DFT results

| Formula | System | Theory | Remark | Formation energy (against Ru(s), CH4(g), H2O(g) and H2(g)) [eV] | Change in adsorption energy from the clean surface (positive if weaker) [eV] |
|---|---|---|---|---|---|
| Ru(CO) adsorbed on Ru(0001) with an O precoverage of 9.8 nm⁻² | simulation cell of 1.02 nm² in the surface plane | r2SCAN+rVV10//rev-vdW-DF2 | the same calculation in rev-vdW-DF2 missed its lab check on clean surfaces | 3.36 | 0.92 |